DFT results

Crystal, Space group, System, Theory, "Distance from the Ta atom to its nearest neighbour, C (charge +5) [Å]", "Distance from the Ta atom to its nearest neighbour, C (charge +4) [Å]", "Distance from the Ta atom to its nearest neighbour, C (charge +2) [Å]", "Distance from the Ta atom to its nearest neighbour, C (charge 0) [Å]", "Distance from the Ta atom to its nearest neighbour, C (charge -1) [Å]"
4H-SiC, P63mc, interstitial Ta, r²SCAN, 2.01, 1.96, 2.04, 2.20, 2.21